InGaTe2 (R3m, no. 160)
functional: HSE06+D3(BJ)
remark: without LO-TO splitting
highest Γ-point phonon frequency: 290 cm⁻¹

WNbFe (Imma)
functional: r2SCAN meta-GGA
magnetization M: 0.6 μB/atom

Sr3NiO4 (R-3c, no. 167)
functional: rigid-ion Morse (force field)
second-order elastic constant C44: 33.39 GPa
highest Γ-point phonon frequency of the simulation cell: 656.8 cm⁻¹
Poisson's ratio ν_H in the Hill approximation: 0.291
polycrystalline longitudinal sound velocity: 4.918 km s⁻¹
aggregate shear-wave velocity V_S: 2.671 km s⁻¹
Debye temperature derived from elastic moduli: 351.6 K

Ba2La2O2Se3 (C2/m, no. 12)
functional: GGA-PBEsol
V/N: 27 Å3/atom

ZrSi3CGe3 (Pmm2)
functional: r2SCAN meta-GGA
theoretical bandgap energy: 0.0 eV

BaSr5Mg2Ag4 (I4/mmm, no. 139)
functional: SevenNet-l3i5 (machine-learned potential)
V/N: 34 Å3/atom

KNa2Sb (Fm-3m, no. 225), (001) plane strained biaxially by -0.8%
functional: GGA-PBEsol
density ρ: 3.053 g cm⁻³
mean nearest-neighbour distance: 3.319 Å
distance from sodium to the closest atom in its first coordination shell: 3.319 Å
largest Na–ligand distance in the first coordination shell: 3.319 Å
(001) out-of-plane strain: 0.709 %

SnZn3Se2Te2 (Amm2, no. 38)
functional: PET-OMAD-S (machine-learned potential)
bulk modulus: 46 GPa